First-principles data

Q: What does LDA give for cubic Ga4BiSb3 (space group P-43m) (remark: doubtful: it includes the strain energy of another functional's geometry)?
A: The energy of mixing ΔE_mix (reference states: GaSb and GaBi, both in space group F-43m) is 4.715 meV per atom.

Task: estimate the r2SCAN result for tetragonal Ga2BiSb (space group P-4m2).
Answer: energy of mixing ΔE_mix (reference states: GaSb and GaBi, both in space group F-43m) 6.916 meV per atom